Simulation summary

* platinum diselenide, sheet: r²SCAN ionization energy 6.03 eV
* yttrium orthoaluminate (R-3c), (11-20) facet, 10.6 Å thick film: RPBE ionization energy 6.30 eV